Computed values

* one Cr atom on a free-standing trigonal-prismatic (1H) MoSe₂ monolayer with two adjacent Se top-bottom pairs missing: rev-vdW-DF2 on r²SCAN+rVV10 geometries (remark: not checked against measurements; assumes that the spin changes freely; leaving the opening costs more) ΔE‡ for passage through the sheet from the most stable site 0.03 eV
* indium phosphide, oxygen-silicon pair (O_P–Si_In), charge state +1, total spin 1/2, point group approx. Cs: DD-PBE0 on HSE06 geometries (remark: this charge is never the stable one) spin population summed over all In atoms 0.55 electrons, spin population summed over all O atoms 0.08 electrons, spin population summed over all P atoms 0.35 electrons, spin population summed over all Si atoms 0.01 electrons
* elementary step Al(CH₃)₃* → Al(CH₃)₂* + CH₃* on IrAl(110) (Al/Ir termination) precovered with 9.8 F per nm², surface cell area 1.02 nm²: RPBE//rev-vdW-DF2 (remark: this method puts whole depositions too far uphill; the surface itself rearranges; the layer rearranges into a higher form than its reference, and a lower one may exist; an adsorbed state may be short-lived; it may split as it lands; the layer has a lower arrangement that the search missed; the search may have missed a lower arrangement of the layer; may include a further rebuilding of the surface) energy of reaction with all species adsorbed separately -1.25 eV
* cleavage of the Si–N bond of the silicon nitride cluster model Si(NH₂)₃-NH₂ by HF in aqueous solution, 2 extra explicit H2O, [etchant] = 1 M, associative pathway: B3LYP-D4/C-PCM (remark: this method missed its lab check; ωB97M-V's Si-N barriers are far below those from measured etch rates) free energy rise between the two structures that determine the ωB97M-V barrier (25 °C) 10.2 kJ/mol
* hafnon (hafnium silicate), lanthanum-yttrium pair (La_Hf–Y_Hf), Q = 0, S = 1, ~C1: HSE06 (remark: the defect's images may have set the spin's place) spin population summed over all Hf atoms -0.03 electrons, spin population summed over all La atoms 0.02 electrons, spin population summed over all O atoms 2.05 electrons, spin population summed over all Si atoms -0.03 electrons, spin population summed over all Y atoms 0.00 electrons
* 4H-SiC in P63mc, Mg on Si's site next to N on C's site, 4H polytype, charge 0, spin 1/2, on the hexagonal site of C and the quasi-cubic site of Si, about C1 symmetry, nucleus: Si with 4 C at 1.85 to 1.88 Å, 1.85 Å from the atom with the most spin, mean of 2 alike: r²SCAN on HSE06 geometries net spin within the atom's Voronoi cell 0.003 electrons
* W(110) without adsorbates, one impact of a neutral 25 eV Ne atom, 0° off normal, aimed 0.1 Å from the uppermost W, initial line of flight 0.10 Å from top W and 1.48 Å from W at depth 2.1 Å, T_sub = 0 K, depth w.r.t. the uppermost host atom (+ below, − above): r²SCAN molecular dynamics (remark: one trajectory, not a mean) projectile's kinetic energy 0.8 fs into the simulation 25.02 eV, projectile's kinetic energy 5 fs into the simulation 25.01 eV, projectile's kinetic energy 9.3 fs into the simulation 24.78 eV, projectile's kinetic energy 13.5 fs into the simulation 22.58 eV, projectile's kinetic energy 19.1 fs into the simulation 0.10 eV, projectile's kinetic energy 21.7 fs into the simulation 8.85 eV
* amorphous indium gallium oxide with an atomic In:Ga ratio of 1:1, O atom (bonded to 2 In and 1 Ga; 3.10 Å from the defect) at an O vacancy (charge +2; the missing O was bonded to 3 Ga; nearest metals Ga at 2.0 Å, Ga at 2.2 Å, Ga at 2.3 Å, Ga at 3.2 Å and In at 3.5 Å): HSE06 on r²SCAN geometries (remark: such values missed their lab check; a learned potential made the glass) ¹⁷O quadrupolar coupling constant C_Q 6.72 MHz
* dissociation of aqueous [Bi(C₂H₅NO₂)(OH)(H₂O)₃]²⁺ into [Bi(C₂H₄NO₂)(OH)(H₂O)₃]⁺ and H⁺, ligand, in any protonation state: glycinate: ωB97M-V/SMD//B3LYP-D4 with no outer waters and a literature proton hydration energy (remark: this method missed its lab check; the method's mean absolute error on like measurements is 4.1 log units) pKa (25 °C) -0.9, standard free energy of reaction (ΔG°_r, 25 °C) -4.9 kJ/mol
* gas-phase reaction W(O)Me4 → W(O)Me3 + Me: a collision-limit estimate on ωB97M-V//PBE0-D3(BJ) (remark: not checked against measurements) upper bound on log10(k∞/s⁻¹) at 200 °C -1.7, upper bound on log10(k∞/s⁻¹) at 300 °C 1.9, upper bound on log10(k∞/s⁻¹) at 400 °C 4.4
* silicon, selenium-selenium pair (Se_Si–Se_Si), charge +1, spin 1/2, about D3d symmetry, nucleus: Si with 4 Si at 2.35 to 2.36 Å, 4.45 Å from the atom with the most spin, mean of 6 alike: HSE06 (remark: probably depends on the cell's size; sensitive to the k-mesh; rough, as it's sensitive to the k-mesh; the isotropic part lacks core polarization) eigenvalue of A(²⁹Si) closest to zero -9.23 MHz, median-magnitude eigenvalue of A(²⁹Si) -9.37 MHz, ²⁹Si A-tensor eigenvalue of greatest magnitude -9.39 MHz
* hydroxylated monoclinic ZrO2(-111), with 4.5 bridging OH per nm², C atom (bonded to 3 H and In; 1.3 Å above the adsorbate-free surface's top heavy atom) of intact adsorbed InMe3, coverage 0.75 per nm²: r²SCAN on r²SCAN+rVV10 geometries (remark: a bond of the surface opens) Q_Bader of C (ground state) -0.41 e, Q_Bader of C (final state, incl. core-hole charge) -1.21 e, Bader electrons gained by the adsorbate upon core-hole creation (overestimates the charge transfer) 0.14
* (10-10) face of AlN whose topmost Al atoms each carry one OH and whose topmost N atoms each carry one H, band of the N-H stretch of weakly hydrogen-bonded NH bonded to three Al (one mode per cell) at the reacting site before the step O-H* + HfCl4 → O-HfCl3* + HCl, cell area 0.9 nm²: r²SCAN+rVV10 (remark: not checked against measurements) IR intensity per cell from the dynamic dipole normal to the surface 16 km/mol
* Ni₂Al₃ in P-3m1, nitrogen interstitial defect (Nᵢ), ground-state interstitial configuration, 4 Al nearest neighbours of N, Ni host atoms displaced from ideal positions: r²SCAN (remark: rough, from a coarse k-mesh) trace of the relaxation volume tensor 2.4 Å³
* gaseous CoCp(thf), name: (cyclopentadienyl)(tetrahydrofuran)cobalt: G0W0@ωB97X-D3(BJ)//ωB97X-D3(BJ) (remark: not checked against measurements) IE of occupied level 31, numbered from the top with degenerate levels merged 32.8 eV
* amorphous In-Ga-Zn oxide (In:Ga:Zn = 3:1:2), O atom (bonded to 1 In, 1 Ga and 1 Zn; to 1 In, 1 Ga and 2 Zn without the defect; 3.16 Å from the defect) at interstitial H (charge -1; as H on metal; nearest metals Ga at 1.7 Å, In at 1.9 Å, In at 2.3 Å, Zn at 3.2 Å and Ga at 3.5 Å): r²SCAN (remark: such values missed their lab check; a learned potential made the glass; usually not the lowest form at this charge; the sign means little, as η is near 1) ¹⁷O quadrupolar coupling constant C_Q 4.45 MHz, quadrupolar asymmetry 0.90
* α-AlF₃(01-12) carrying one AlF₃ adspecies, reaction Al(dmae)* + 2 F* → AlF2(dmae)(g) (dmae = 2-dimethylaminoethoxide) at the added Al atom (originally bonded to 5 F), 1.92 nm² surface cell: HSE06-D3(BJ)//r²SCAN+rVV10 (remark: not checked against measurements) etch product desorption energy 3.26 eV
* unsupported 2-cation-layer Hf₀.₅Zr₀.₅O₂ (111) slab cleaved from the monoclinic P21/c phase, ordering: alternating Hf/Zr planes, surface substitution: O → 2 F, substitutions per face per cell: 4, cell area: 49 Å²: r²SCAN+rVV10 (remark: not checked against measurements; it may have no barrier to the lower form; only metastable) energy relative to the most stable structure found for this film 40 meV per cation
* self-supporting (101)-cut sheet of tetragonal anatase (I41/amd) TiO₂ made up of 6 layers of cations, 2×1, no adsorbates, 2 La_Ti + 1 V_O / 39 Å², dopants mid-film: r²SCAN+rVV10 (remark: not checked against measurements) solution energy (taking up hexagonal La2O3 and giving off rutile TiO2) 0.514 eV per La, magnitude of the doping-induced change in the vacuum-level step 0.58 eV
* uncovered (110) face of molybdenum, band of the twist of CH2 bonded to C and three Mo (mixed with the antisymmetric deformation of CH3 bonded to C; rock of CH3 bonded to C; one mode per cell) at the reacting site before the step Et* → CH2=CH2* + H* (earlier: Et is adsorbed alone), cell area 1.1 nm²: PBEsol (remark: such values missed their lab check in r2SCAN+rVV10) harm. freq. 1114 1/cm
* α-quartz SiO₂(10-10) with a vicinal silanol density of 7.6 nm⁻², etch step (*O)2SiF2 + HF(g) + HF(g) → (*O)SiF3 + *OH + HF(g) (HF breaking the Si-O back bond, with a second HF as the proton's relay; once the site has reacted with 1 HF), 1.31 nm² surface cell: HSE06-D3(BJ)//r²SCAN+rVV10 (remark: not checked against measurements) E_coads (both molecules before reaction, negative when bound) -1.23 eV, ΣE(isolated products) − ΣE(isolated reactants) 0.11 eV, rxn energy (sep. reactants → sep. products, best site found) -0.48 eV, energy of the adsorbed products relative to the separated reactants -0.12 eV
* amorphous In₂O₃, O atom (bonded to 4 In; 3.68 Å from the defect) at an O vacancy (charge +2; the missing O was bonded to 3 In; nearest metals In at 2.1 Å, In at 2.2 Å, In at 2.4 Å, In at 2.8 Å and In at 3.3 Å): r²SCAN (remark: not checked against measurements; a learned potential made the glass; without the cell's charged background, about 0.2 eV higher per unit of positive charge; with the core hole its sign may differ) O 1s binding energy shift without final-state effects, relative to the O average in the defect-free film 0.30 eV, change in the atom's initial-state O 1s binding energy on introducing the defect 0.39 eV
* Al₂La in Fd-3m, lanthanum atoms randomly occupying aluminum lattice sites, c = 5.9/100 per lattice site, or 9% relative to Al sites only: PBEsol (remark: from only two cells) electronic density of states at the Fermi energy, N(EF) 0.66 states/(eV atom)
* cubic yttrium oxide in Ia-3, calcium-silicon pair (Ca_Y–Si_Y), charge -1, spin 1/2, on the Y site with 6 O at a mean 2.28 Å and the Y site with 6 O at a mean 2.28 Å, about C1 symmetry, nucleus: Y with 6 O at 2.22 to 2.68 Å, 3.89 Å from the atom with the most spin: HSE06 (remark: hardly checked against measurements for such a metal; this charge is never the stable one; the orbital term is left out, and may be large; the isotropic part lacks core polarization) ⁸⁹Y isotropic hyperfine coupling constant -62.7 MHz, ⁸⁹Y uniaxial hyperfine constant (A∥ − a_iso)/2 -5.03 MHz
* a Si dangling bond (backed by two Si and one O) near the interface of Al2O3 on Si(001), 0.6 Å into the Si from interface 2, the lower (001) face of Si against Al2O3, total charge 0, reaction: Si• + HCl → Si-Cl + H: LC-ωPBE + transition-state theory with a kT/h prefactor (remark: one path at one site in one model; the released atom ends up bonded, not free; an end point may not be fully relaxed; more than one step, with one saddle converged; not checked against measurements) log10 of the reverse-reaction rate per second with zero-point vibrational energy correction, 125 °C -4.5, log10 of the reverse-reaction rate per second with zero-point vibrational energy correction, 400 °C 2.8
* In-Ga-Zn oxide (amorphous, 10:1:1 metal atomic ratio), O atom (bonded to 4 In at 2.14 to 2.43 Å), non-defective cell, melt-quench realization 5: r²SCAN with semicore states (remark: such values missed their lab check; a learned potential made the glass) ¹⁷O quadrupolar coupling constant C_Q -2.09 MHz
* monoclinic HfO2 in P21/c, W on Hf's site next to interstitial H, charge 0, spin 1/2, about C1 symmetry, nucleus: W with 1 H at 1.64 Å and 7 O at 2.01 to 2.23 Å, part of the defect and with the most spin: PBEsol on HSE06 geometries net spin within the atom's Voronoi cell 0.707 electrons
* MgAl2O4 spinel in Fd-3m, Sb on Mg's site: DD-RSH-CAM highest stable charge state 3 e, lowest thermodynamically stable charge state -1 e
* alpha-Al2O3 in R-3c, Zr on Al's site next to interstitial H, in its lowest form at each charge: r²SCAN (remark: not checked against measurements) V_rel (q = -1, EF = VBM) 16.0 Å³, relaxation volume for q = -1, EF at the CBM 8.0 Å³
* reaction TiCpCl* → Ti(Cp)* + Cl* on Si/Ti-terminated C54-TiSi2(131) (axes a < b < c): optB88-vdW//rev-vdW-DF2 (remark: the same calculation in rev-vdW-DF2 missed its lab check) activation energy from the adsorbed reactant 1.10 eV
* amorphous gallium zinc oxide with an atomic Ga:Zn ratio of 5:1, Ga atom (bonded to 4 O; 3.44 Å from the defect) at an O vacancy (charge +2; the missing O was bonded to 3 Ga; nearest metals Ga at 1.6 Å, Ga at 2.2 Å, Ga at 2.6 Å, Ga at 3.3 Å and Ga at 3.4 Å): r²SCAN (remark: not checked against measurements; a learned potential made the glass; includes a lasting rearrangement of the glass; without the cell's charged background, about 0.2 eV higher per unit of positive charge; with the core hole its sign may differ) Ga 1s binding energy shift without final-state effects, relative to the Ga average in the defect-free film -0.27 eV, change in the atom's initial-state Ga 1s binding energy on introducing the defect 0.01 eV
* In-Ga-Zn oxide (amorphous, 1:1:4 metal atomic ratio), random O atom, no defects introduced: LAK with a full core hole on r²SCAN geometries (remark: such values missed their lab check; a learned potential made the glass) normalized first moment of the O K-edge absorption spectrum over 528–548 eV (1 eV broadening, calibrated to the measured ZnO peak, 48-site average) 538.53 eV, min E_centroid across 48 sites for O K-edge XAS (528–548 eV, 1 eV broadening, calibrated on the measured ZnO peak) 537.53 eV, centre of gravity of the oxygen K-edge X-ray absorption from 528 to 548 eV, with 1 eV broadening and the energy scale set by the measured ZnO peak, largest of 48 site values 539.03 eV, site-to-site variation (1σ) in the O K-edge XAS centroid energy across 48 sites 0.28 eV, spectral centroid Ec of the O K-edge absorption over 528–548 eV at 1 eV broadening, calibrated using the measured ZnO peak and averaged over the 3 sites with 2 Ga + 1 Zn coordination 538.48 eV